Computed values

K2SnNb3O8F (space group Cm), start: r²SCAN; G0W0 from r2SCAN; Z(EF) from r2SCAN-based G0W0 0.60; Fermi-level band narrowing in r2SCAN-based single-shot GW 8 %; width of the occupied bands in r²SCAN-based single-shot GW 0.69 eV
Sr2AuSi3 (space group Fmmm), start: r²SCAN; G0W0 from r2SCAN; Z(EF) from r2SCAN-based G0W0 0.70; Fermi-level band narrowing in r2SCAN-based single-shot GW -4 %; width of the occupied bands in r²SCAN-based single-shot GW 8.17 eV